Task: estimate the HSE06 result for Au2 Hg1 S1 Se1 Si1 Te2 (space group Cm, No. 8) (remark: doubtful: it includes the strain energy of another functional's geometry).
Answer: ΔH_mix relative to Au2HgSiSSe3 (Cm) and Au2HgSiSTe3 (Cm) 4.946 meV per atom